Calculated properties

Task: estimate the DFT (r2SCAN) result for Y6SiTe3S2 (space group C2/m).
Answer: a-axis length 7.137 Å, cell length b 12.36 Å and c 7.426 Å

Task: estimate the optB86b-vdW result for the (010) surface of MoYN₃ (space group P2₁/m, monoclinic) (7.3 Å film) (remark: doubtful: it includes the strain energy of another functional's geometry).
Answer: E_surf 1.33 J m⁻²

Task: estimate the hybrid DFT (HSE06) result for Fe substituting for Si in orthorhombic ZnSiN2 (space group Pna21) (1 in 8).
Answer: calculated maximum bandgap in the neighbourhood of the Fermi energy 1.954 eV, calculated HOMO-LUMO gap 1.001 eV, net magnetic moment of the simulation cell (spin only) 4 μB and largest atomic spin magnetic moment 3.386 μB

Q: What does DFT (LDA) give for tin on the arsenic site (SnAs) in Ga₄In₂As₃Sb₃ (space group P31m, trigonal) (1 in 9) (remark: doubtful: it includes the strain energy of another functional's geometry)?
A: The ΔE_sub is 1.04 eV.